Calculated properties

RPBE + Boltzmann transport predicts that Ge2Ni2Y (space group #139) (remark: the same calculation in r2SCAN missed its lab check) has a phonon-limited electrical resistivity along a at 373 K of 41.3 μΩ cm, a c-axis phonon-limited resistivity at 373 K of 21.4 μΩ cm and a phonon-limited electrical resistivity at 373 K, averaged over directions of 31.5 μΩ cm.
r²SCAN + Boltzmann transport gives NiAs-type RhTe (remark: this method missed its lab check) a phonon-limited electrical resistivity along a at 373 K of 34.3 μΩ cm, a c-axis phonon-limited resistivity at 373 K of 27.4 μΩ cm and a phonon-limited electrical resistivity at 373 K, averaged over directions of 31.6 μΩ cm.